Formula, Space group, Case, Method, Remark, Result, experiment
(100) La5Au2As surface, Pbam, -, r2SCAN+rVV10, -, work function φ 2.76 eV, -
Y3Au4Al7, Immm, (100) surface, r²SCAN, -, work function φ 4.24 eV, -
Nb2CAs MAX phase, P63/mmc, (10-10) surface, r²SCAN, "on (10−10), with the saddle 0.11 eV below the gas", dissociative adsorption barrier of gas-phase H2O (r2SCAN) 0.00 eV, -
(100) Zn8MnTa15N32 surface, P1, -, r²SCAN, -, surface energy γ 1.41 J/m^2, -
Rb3TcN3, P2_1/c, interstitial hydrogen, "the study of a defect (r2SCAN, against HSE06's band edges)", -, "E_f(defect) at EF = (EV + EC)/2 for the most favorable chemical potentials 1.07 eV; ΔE_form(H_i, q = +1) at the VBM -0.05 eV", -
BiCuP2S6, R-3, -, r2SCAN+rVV10, -, volume per atom 22.2 Å³ per atom, -
Zn2SnO4 (zinc orthostannate), Pnma, -, r²SCAN, -, mass density 5.18 g/cm^3; ΔE vs. competing phases 201 meV/atom; cohesive energy (E_coh) 4.04 eV per atom, "Zn2SnO4 (spinel, Fd-3m): density 6.393 g/cm³ (X-ray density)"
Zn2TiON2, P63mc, -, r²SCAN, -, bulk modulus 164 GPa, -
(21-30) Zr5TiN6 surface, P6_3/mcm, -, r²SCAN, -, surface energy γ 2.20 J/m^2, -
(112) ordered W0.5Mo0.5 surface, Cmmm, -, r²SCAN, -, surface energy γ 3.50 J/m^2, -
(112) V20BeSi4C7 surface, Cmm2, -, r²SCAN, -, surface energy γ 3.05 J/m^2, -
Ta4MoFe, P4/mmm, -, r²SCAN, -, formation energy -0.10 eV per atom, -
(201) Li2SrI4 surface, Cmmm, -, r2SCAN+rVV10, -, surface energy γ 0.20 J/m^2, -
Bi16Sc15MoO48, R3, -, r²SCAN, -, bulk modulus 87 GPa, -
Y4Pt3Zn, Pmm2, -, r²SCAN, -, net magnetization 0.00 Bohr magnetons per atom, -
(100) Pt5Zn6 surface, Immm, -, r²SCAN, -, work function φ 4.82 eV, -
Na2ZnS2, Ibam, neutral Zn vacancy, r²SCAN, -, M_tot(with vacancy) − M_tot(pristine) 0.00 Bohr magnetons, -
Ca7SnN6, Ibam, iridium incorporated on the tin sublattice, "r2SCAN, against HSE06's band edges", -, depth of the donor charge transition level from the CBM 0.80 eV; acceptor ionization energy 2.00 eV; depth of the defect's deepest level from the nearer band edge 0.96 eV, -
2H-niobium diselenide, -, non-spin-polarized, r2SCAN+rVV10, -, mass density 6.18 g/cm^3; cohesive energy (E_coh) 5.05 eV per atom; DOS at EF 0.962 per eV per atom, NbSe2 (P63/mmc): density 6.28 g/cm³
Sr2CaWO6, I4/m, (110) surface, r2SCAN+rVV10, from the mean of two faces 0.9 eV apart; about 1.2 eV more on a face of like energy; the crystal distorts in a learned potential, electron affinity (semilocal DFT) 2.14 eV; semilocal IP 5.64 eV, -
Ti24Mo8C24N, Pmm2, non-spin-polarized, r²SCAN, -, formation energy -0.79 eV per atom, -
KAg2SbS4, I-42m, -, r2SCAN+rVV10, -, contribution of {001} to the surface area of the equilibrium crystal shape (ECS) 14.6 %, -
CuHgAuSnTe3S, Cm, -, HSE, -, calculated direct gap Eg^dir 0.47 eV, -
ZnSnSbP, Cc, -, HSE, -, calculated direct gap Eg^dir 0.88 eV; mass density 5.21 g/cm^3; ΔE vs. competing phases 28 meV/atom, -
Al2S3 (aluminum sulfide), R-3m, -, r2SCAN+rVV10, -, net magnetization 0.00 Bohr magnetons per atom, -
HfW2O8 (hafnium tungstate), C2/c, -, HSE, -, calculated band-gap energy 5.12 eV, -
Y4C5, P2/m, -, r²SCAN, -, volume per atom 16.1 Å³ per atom, -
LaNi3PdGa, P2/m, -, r²SCAN, -, bulk modulus 136 GPa, -
ordered Ba0.5Ca0.5O2, P-1, -, r²SCAN, -, bulk modulus 82 GPa, -
RuSn, P2_13, -, HSE, -, calculated direct gap Eg^dir 0.54 eV, -
(111) half-Heusler zirconium nickel tin surface, F-43m, -, "HSE06, as a correction to r2SCAN+rVV10", from the mean of two faces 1.1 eV apart; about 0.4 eV more on a face of like energy, HSE06 depth of the valence band maximum below the vacuum level 4.05 eV; electron affinity χ of the lowest-energy surface calculated with HSE06 3.46 eV, -
UZr3N4, P2/c, -, r²SCAN, -, mass density 9.30 g/cm^3; ΔE vs. competing phases 38 meV/atom; cohesive energy (E_coh) 7.04 eV per atom; DOS at EF 0.51 per eV per atom, -